Relaxed structures from a DFT study of the step O-H* + SiMe3(NMe2) → O-SiMe3* + HNMe2 on α-cristobalite SiO2(101) with 4.9 single silanols per nm²

They can include metastable forms, forms that only their symmetry keeps from distorting, and reference structures, such as a clean host or a free molecule. Many lattices were held, and may come from another functional. Learned potentials proposed many of the starting structures, and made any amorphous part.

A slab (3 C, 24 H, 64 O and 33 Si atoms), relaxed in r2SCAN+rVV10 with the first 40 atoms held:
124
Lattice="12.8567 0 0 -2.0524 12.6918 0 0 0 22" pbc="T T F"
H 7.08 2.814 4.75
H 3.353 5.987 4.75
H -0.375 9.16 4.75
H 8.755 12.333 4.75
H 1.73 0.184 5.224
H 10.859 3.357 5.224
H 7.132 6.53 5.224
H 3.405 9.703 5.224
O 5.86 1.102 6.082
Si 6.589 2.542 6.105
O 2.133 4.275 6.082
Si 2.862 5.715 6.105
O 11.262 7.448 6.082
Si -0.866 8.888 6.105
O 7.535 10.621 6.082
Si 8.264 12.061 6.105
O 9.267 0.518 6.524
O 5.539 3.691 6.524
O 1.812 6.864 6.524
O 10.941 10.037 6.524
Si 2.254 0.295 6.593
O 0 2.816 6.648
Si 11.383 3.467 6.593
O 9.129 5.989 6.648
Si 7.656 6.64 6.593
O 5.402 9.162 6.648
Si 3.929 9.813 6.593
O 1.675 12.335 6.648
O 2.383 1.84 7.04
O 11.512 5.013 7.04
O 7.785 8.186 7.04
O 4.058 11.358 7.04
Si 5.232 0.017 7.095
Si 1.505 3.19 7.095
Si 10.634 6.363 7.095
Si 6.907 9.536 7.095
O 7.806 2.577 7.164
O 4.078 5.75 7.164
O 0.351 8.923 7.164
O 9.481 12.096 7.164
Si 9.104 1.72 7.599
O 10.41 2.672 7.617
Si 5.381 4.895 7.6
O 6.682 5.851 7.615
Si 1.65 8.065 7.604
O 2.954 9.02 7.617
Si 10.775 11.238 7.599
O -0.772 12.187 7.62
O 5.253 0.616 8.597
O 1.543 3.802 8.589
O 10.683 7.013 8.569
O 6.936 10.185 8.571
O 8.883 1.151 9.092
O 5.211 4.326 9.101
O 1.453 7.487 9.101
O 10.522 10.67 9.09
O 0.129 2.11 10.018
Si 0.904 3.533 10.044
O 9.273 5.297 9.955
Si 10.029 6.728 10.008
O 5.491 8.512 9.973
Si 6.282 9.925 10.019
Si 4.631 0.388 10.069
O 1.771 11.675 10.09
O 3.638 1.618 10.402
O -0.132 4.727 10.381
O 8.984 7.907 10.356
O 5.269 11.126 10.382
Si 9.419 1.335 10.608
Si 5.719 4.546 10.625
Si 1.949 7.672 10.633
Si 11.054 10.813 10.608
O -0.332 10.165 10.719
O 10.885 0.678 10.75
O 3.43 7.066 10.837
O 7.19 3.924 10.858
O 9.572 2.894 11.009
O 5.835 6.113 11.006
Si 12.411 1.057 11.109
Si 8.742 4.276 11.104
O 11.192 6.75 11.134
Si 4.966 7.471 11.105
O 2.044 9.228 11.055
O 7.455 9.914 11.133
Si 1.175 10.591 11.134
O -1.667 12.361 11.069
O 5.802 0.401 11.186
O 2.061 3.561 11.176
Si 3.418 2.757 11.535
Si -0.356 5.871 11.505
Si 8.756 9.031 11.501
Si 5.088 12.246 11.546
O 8.389 0.579 11.591
O 4.672 3.778 11.582
O 0.926 6.853 11.587
O 10.043 10.013 11.592
O 12.542 1.763 12.572
O 8.964 4.985 12.559
O 5.125 8.166 12.572
O 1.24 11.212 12.615
H 9.869 4.942 12.903
O -0.719 5.173 12.934
H 6.025 8.196 12.927
O 8.418 8.306 12.919
O 3.185 2.098 13.002
H 8.703 7.388 13.017
H 4.729 10.618 13.024
O 4.954 11.554 13.003
H -0.324 4.311 13.107
H 0.195 1.292 13.24
H 3.886 1.52 13.317
H -0.847 9.022 13.411
H -1.544 11.925 13.841
H 0.73 8.386 13.902
C -0.036 9.131 14.139
Si 0.656 10.857 14.132
H 1.745 0.424 14.347
C -0.686 12.099 14.501
H -0.444 8.883 15.125
H 2.846 10.279 15.111
H 2.556 12.013 15.227
C 2.079 11.033 15.312
H -1.04 12.019 15.533
H 1.753 10.906 16.349

A slab (3 C, 24 H, 64 O and 33 Si atoms), relaxed in rev-vdW-DF2 with the first 40 atoms held:
124
Lattice="12.8567 0 0 -2.0524 12.6918 0 0 0 22" pbc="T T F"
H 7.08 2.814 4.75
H 3.353 5.987 4.75
H -0.375 9.16 4.75
H 8.755 12.333 4.75
H 1.73 0.184 5.224
H 10.859 3.357 5.224
H 7.132 6.53 5.224
H 3.405 9.703 5.224
O 5.86 1.102 6.082
Si 6.589 2.542 6.105
O 2.133 4.275 6.082
Si 2.862 5.715 6.105
O 11.262 7.448 6.082
Si -0.866 8.888 6.105
O 7.535 10.621 6.082
Si 8.264 12.061 6.105
O 9.267 0.518 6.524
O 5.539 3.691 6.524
O 1.812 6.864 6.524
O 10.941 10.037 6.524
Si 2.254 0.295 6.593
O 0 2.816 6.648
Si 11.383 3.467 6.593
O 9.129 5.989 6.648
Si 7.656 6.64 6.593
O 5.402 9.162 6.648
Si 3.929 9.813 6.593
O 1.675 12.335 6.648
O 2.383 1.84 7.04
O 11.512 5.013 7.04
O 7.785 8.186 7.04
O 4.058 11.358 7.04
Si 5.232 0.017 7.095
Si 1.505 3.19 7.095
Si 10.634 6.363 7.095
Si 6.907 9.536 7.095
O 7.806 2.577 7.164
O 4.078 5.75 7.164
O 0.351 8.923 7.164
O 9.481 12.096 7.164
Si 9.105 1.715 7.621
O 10.42 2.672 7.648
Si 5.383 4.89 7.621
O 6.692 5.852 7.646
Si 1.651 8.06 7.626
O 2.963 9.021 7.648
Si 10.775 11.233 7.621
O -0.763 12.187 7.651
O 5.254 0.623 8.61
O 1.55 3.81 8.602
O 10.686 7.022 8.58
O 6.94 10.195 8.582
O 8.864 1.138 9.121
O 5.199 4.31 9.13
O 1.441 7.469 9.131
O 10.501 10.656 9.119
O 0.124 2.092 10.028
O 9.273 5.282 9.974
Si 10.019 6.732 10.026
O 5.488 8.5 9.989
Si 6.272 9.932 10.035
Si 4.619 0.39 10.09
Si 0.893 3.532 10.06
O 1.766 11.659 10.105
O 3.604 1.622 10.418
O -0.167 4.726 10.384
O 8.95 7.909 10.366
O 5.236 11.132 10.39
Si 9.42 1.312 10.646
Si 11.057 10.788 10.644
Si 5.727 4.528 10.661
Si 1.955 7.648 10.672
O -0.328 10.109 10.735
O 10.887 0.621 10.771
O 7.198 3.872 10.889
O 3.441 7.015 10.869
O 5.881 6.102 11.049
Si 12.415 1.038 11.141
O 9.613 2.878 11.057
Si 8.754 4.259 11.144
Si 4.979 7.456 11.143
O 2.079 9.211 11.105
O -1.634 12.344 11.118
O 5.783 0.422 11.233
O 2.038 3.578 11.221
O 11.18 6.776 11.172
O 7.443 9.943 11.171
Si 1.177 10.572 11.17
Si -0.376 5.861 11.54
Si 8.734 9.025 11.539
Si 3.4 2.755 11.579
O 4.67 3.775 11.639
O 0.928 6.831 11.646
Si 5.066 12.236 11.588
O 8.385 0.568 11.651
O 10.044 9.994 11.653
O 12.529 1.771 12.609
O 8.966 4.984 12.608
O 5.134 8.166 12.62
O 1.217 11.207 12.657
H 9.884 4.943 12.952
O -0.765 5.138 12.966
H 8.656 7.351 13.047
H 6.044 8.173 12.982
O 8.365 8.279 12.957
H 4.764 10.554 13.044
O 4.915 11.517 13.044
O 3.162 2.087 13.055
H -0.388 4.25 13.117
H 0.165 1.287 13.296
H 3.892 1.536 13.386
H -0.879 8.99 13.494
H -1.584 11.895 13.932
H 0.72 8.35 13.96
C -0.047 9.1 14.211
Si 0.644 10.838 14.192
H 1.714 0.415 14.42
C -0.71 12.079 14.58
H 2.863 10.266 15.149
H -0.439 8.857 15.213
H 2.566 12.013 15.265
C 2.09 11.023 15.36
H -1.046 11.993 15.627
H 1.771 10.898 16.408

A slab (3 C, 24 H, 64 O and 33 Si atoms), relaxed in PBEsol with the first 40 atoms held:
124
Lattice="12.8567 0 0 -2.0524 12.6918 0 0 0 22" pbc="T T F"
H 7.08 2.814 4.75
H 3.353 5.987 4.75
H -0.375 9.16 4.75
H 8.755 12.333 4.75
H 1.73 0.184 5.224
H 10.859 3.357 5.224
H 7.132 6.53 5.224
H 3.405 9.703 5.224
O 5.86 1.102 6.082
Si 6.589 2.542 6.105
O 2.133 4.275 6.082
Si 2.862 5.715 6.105
O 11.262 7.448 6.082
Si -0.866 8.888 6.105
O 7.535 10.621 6.082
Si 8.264 12.061 6.105
O 9.267 0.518 6.524
O 5.539 3.691 6.524
O 1.812 6.864 6.524
O 10.941 10.037 6.524
Si 2.254 0.295 6.593
O 0 2.816 6.648
Si 11.383 3.467 6.593
O 9.129 5.989 6.648
Si 7.656 6.64 6.593
O 5.402 9.162 6.648
Si 3.929 9.813 6.593
O 1.675 12.335 6.648
O 2.383 1.84 7.04
O 11.512 5.013 7.04
O 7.785 8.186 7.04
O 4.058 11.358 7.04
Si 5.232 0.017 7.095
Si 1.505 3.19 7.095
Si 10.634 6.363 7.095
Si 6.907 9.536 7.095
O 7.806 2.577 7.164
O 4.078 5.75 7.164
O 0.351 8.923 7.164
O 9.481 12.096 7.164
Si 9.106 1.719 7.616
O 10.419 2.672 7.636
Si 5.385 4.894 7.615
O 6.69 5.854 7.634
Si 1.653 8.063 7.624
O 2.96 9.022 7.636
Si 10.776 11.236 7.617
O -0.765 12.187 7.639
O 5.24 0.591 8.62
O 1.544 3.792 8.605
O 10.688 7.019 8.575
O 6.944 10.185 8.579
O 8.872 1.171 9.124
O 5.22 4.335 9.131
O 1.463 7.496 9.14
O 10.508 10.682 9.123
O 9.262 5.289 9.959
Si 10.014 6.731 10.013
O 5.431 8.535 9.972
Si 6.257 9.937 10.021
Si 4.615 0.39 10.106
O 0.119 2.098 10.056
Si 0.897 3.527 10.066
O 1.722 11.69 10.166
O 8.949 7.91 10.341
O 3.641 1.654 10.418
O -0.152 4.729 10.382
O 5.255 11.164 10.359
Si 9.393 1.354 10.656
Si 5.711 4.582 10.667
Si 1.927 7.685 10.694
Si 11.016 10.812 10.662
O 10.86 0.683 10.81
O -0.37 10.152 10.791
O 7.18 3.955 10.947
O 3.413 7.086 10.949
O 5.838 6.155 11.043
O 9.561 2.913 11.085
O 2.015 9.242 11.135
O 5.779 0.409 11.244
Si 12.389 1.069 11.176
O 2.042 3.578 11.22
Si 8.743 4.311 11.162
O 11.173 6.773 11.153
Si 4.959 7.515 11.158
O 7.414 9.918 11.163
Si 1.131 10.605 11.228
O -1.7 12.357 11.158
Si -0.389 5.862 11.526
Si 8.71 9.007 11.519
O 8.362 0.594 11.647
Si 3.413 2.779 11.574
O 4.654 3.827 11.633
O 0.9 6.845 11.644
O 9.998 9.996 11.644
Si 5.07 12.235 11.578
O 12.524 1.804 12.636
O 9.01 5.068 12.597
O 5.202 8.241 12.611
O 1.185 11.224 12.716
H 9.951 5.04 12.891
O -0.806 5.132 12.939
H 6.139 8.223 12.912
O 8.331 8.234 12.916
O 3.194 2.114 13.05
H 8.607 7.294 12.969
H 4.886 10.506 12.984
O 4.934 11.482 13.011
H -0.459 4.227 13.067
H 0.167 1.312 13.317
H 3.92 1.544 13.353
H -0.997 9.141 13.658
H -1.583 12.046 13.954
H 0.595 8.457 14.096
Si 0.605 10.944 14.261
H 1.764 0.558 14.354
C -0.142 9.238 14.35
C -0.7 12.249 14.586
H 2.813 10.361 15.223
H 2.534 12.113 15.324
H -0.513 9.032 15.369
C 2.047 11.128 15.425
H -1.029 12.242 15.639
H 1.721 11.016 16.473

A slab (3 C, 24 H, 64 O and 33 Si atoms), relaxed in HSE06-D3(BJ) with the first 40 atoms held:
124
Lattice="12.8567 0 0 -2.0524 12.6918 0 0 0 22" pbc="T T F"
H 7.08 2.814 4.75
H 3.353 5.987 4.75
H -0.375 9.16 4.75
H 8.755 12.333 4.75
H 1.73 0.184 5.224
H 10.859 3.357 5.224
H 7.132 6.53 5.224
H 3.405 9.703 5.224
O 5.86 1.102 6.082
Si 6.589 2.542 6.105
O 2.133 4.275 6.082
Si 2.862 5.715 6.105
O 11.262 7.448 6.082
Si -0.866 8.888 6.105
O 7.535 10.621 6.082
Si 8.264 12.061 6.105
O 9.267 0.518 6.524
O 5.539 3.691 6.524
O 1.812 6.864 6.524
O 10.941 10.037 6.524
Si 2.254 0.295 6.593
O 0 2.816 6.648
Si 11.383 3.467 6.593
O 9.129 5.989 6.648
Si 7.656 6.64 6.593
O 5.402 9.162 6.648
Si 3.929 9.813 6.593
O 1.675 12.335 6.648
O 2.383 1.84 7.04
O 11.512 5.013 7.04
O 7.785 8.186 7.04
O 4.058 11.358 7.04
Si 5.232 0.017 7.095
Si 1.505 3.19 7.095
Si 10.634 6.363 7.095
Si 6.907 9.536 7.095
O 7.806 2.577 7.164
O 4.078 5.75 7.164
O 0.351 8.923 7.164
O 9.481 12.096 7.164
Si 9.103 1.721 7.594
O 10.406 2.671 7.605
Si 5.379 4.895 7.595
O 6.679 5.847 7.604
Si 1.648 8.065 7.598
O 2.949 9.018 7.606
Si 10.774 11.24 7.592
O -0.776 12.186 7.608
O 5.249 0.595 8.602
O 1.552 3.792 8.588
O 10.685 6.998 8.571
O 6.935 10.169 8.575
O 8.888 1.157 9.085
O 5.198 4.332 9.093
O 1.448 7.483 9.088
O 10.522 10.673 9.078
O 0.152 2.104 10.015
Si 0.932 3.517 10.045
O 9.294 5.287 9.966
Si 10.056 6.708 10.017
O 5.524 8.487 9.985
Si 6.311 9.897 10.03
Si 4.656 0.364 10.083
O 1.796 11.66 10.121
O 3.671 1.585 10.441
O -0.093 4.708 10.399
O 9.025 7.886 10.385
O 5.304 11.088 10.424
Si 9.428 1.336 10.595
Si 5.716 4.538 10.609
Si 1.953 7.667 10.611
Si 11.063 10.817 10.587
O 10.896 0.697 10.723
O -0.327 10.171 10.678
O 7.19 3.926 10.806
O 3.434 7.069 10.79
O 9.556 2.889 11.011
O 5.818 6.094 11.014
O 2.038 9.215 11.035
O -1.67 12.361 11.049
Si 12.418 1.056 11.095
Si 8.731 4.268 11.094
O 11.225 6.714 11.129
Si 4.961 7.455 11.098
O 7.492 9.877 11.129
Si 1.17 10.57 11.132
O 5.841 0.37 11.178
O 2.091 3.527 11.167
Si -0.321 5.855 11.512
Si 8.799 9.02 11.512
O 8.423 0.561 11.58
Si 3.444 2.738 11.55
O 4.7 3.751 11.576
O 0.95 6.847 11.576
O 10.068 10.019 11.58
Si 5.124 12.231 11.558
O 12.545 1.75 12.561
O 8.913 4.961 12.56
O 5.083 8.137 12.572
O 1.197 11.143 12.626
H 9.795 4.888 12.942
O -0.654 5.171 12.949
O 8.501 8.317 12.945
O 3.21 2.125 13.034
H 8.742 7.391 13.03
H 5.964 8.159 12.96
O 5.002 11.586 13.035
H -0.27 4.306 13.114
H 4.709 10.674 13.088
H 0.138 1.247 13.243
H 3.957 1.67 13.425
H -0.976 9.017 13.447
H 0.592 8.335 13.901
H -1.592 11.9 13.852
Si 0.592 10.807 14.133
C -0.146 9.1 14.153
H 1.722 0.393 14.314
C -0.724 12.079 14.494
H -0.537 8.869 15.149
H 2.752 10.163 15.132
H 2.525 11.91 15.223
C 2.015 10.948 15.32
H -1.062 12.02 15.532
H 1.678 10.846 16.355
